First-principles data

Crystal & Symmetry & Case & Theory & Remark & Surface energy [J/m²] & experimental value \\
\hline
CaC2-type LuC$_2$(1 0 0) slab & - & 7.0 Å film & DFT (PBEsol) & - & 1.47 & - \\
TiO$_2$(B) & - & (0 0 1) slab, 12.5 Å film & DFT (LDA) & doubtful: it includes the strain energy of another functional's geometry & 0.87 & TiO2 (rutile, P42/mnm): mean surface energy 2.2 J/m² (surface enthalpy) \\
SnCd2Te3 & I4/mmm & (100) surface, 6.6 Å film & DFT (PBE) & - & 0.38 & - \\
Ti$_4$O$_5$(1 0 0) slab & #87 & 10.0 Å film & DFT (PBE) & - & 1.20 & - \\
CaGa$_2$As$_2$(11$\bar{2}$0) slab & #166 & 6.1 Å film & PET-OMat-S (machine-learned potential) & - & 0.71 & - \\
Zr$_3$Ti$_2$VC$_6$(0 1 0) slab & #12 & 4.8 Å film & DFT (r2SCAN) & doubtful: it includes the strain energy of another functional's geometry & 3.48 & - \\
cubic ZrN(1 1 0) slab & - & 6.5 Å film & DFT (PBE) & - & 2.63 & - \\
InGaAsSb(11$\bar{2}$0) slab & #156 & 8.7 Å film & PET-OMat-S (machine-learned potential) & - & 0.24 & - \\
MgHg$_4$S$_5$(11$\bar{2}$0) slab & #160 & 8.4 Å film & PET-OMAD-S (machine-learned potential) & - & 0.28 & - \\
CdSnSb2 & R3m & (11-20) surface, 9.3 Å film & DFT (r2SCAN) & doubtful: it includes the strain energy of another functional's geometry & 0.38 & - \\
MgHg$_2$Te$_3$(1 0 0) slab & #119 & 9.2 Å film & DFT (r2SCAN) & - & 0.22 & - \\
rock-salt VC(0 0 1) slab & - & 18.5 Å film & revPBE & doubtful: it includes the strain energy of another functional's geometry & 0.96 & VC (Fm-3m): mean surface energy 1.35 J/m² \\
ZrTiSi$_2$(1 0 0) slab & #11 & 10.3 Å film & PET-OMAD-S (machine-learned potential) & - & 1.89 & - \\
Te(0 0 1) slab & #221 & 9.6 Å film & DFT (PBEsol) & doubtful: it includes the strain energy of another functional's geometry & 0.30 & - \\
YCuOTe(11$\bar{2}$0) slab & #156 & 6.0 Å film & DFT (PBE) & - & 0.18 & - \\
breithauptite (NiSb) & P63/mmc & (11-20) surface, 7.8 Å film & DFT (LDA) & doubtful: it includes the strain energy of another functional's geometry & 1.24 & - \\